HISS gives In substituting for Hf near the a-HfO2/a-InGa3Zn2O8 interface (5.7 Å from interface 1 in a-HfO2, coordinated by 7 O) (remark: one site in one model; a metastable level in HSE06; the same calculation in HSE06 missed its lab check) an E(0/-1) − EV, with EV of amorphous InGa3Zn2O8 of 1.59 eV.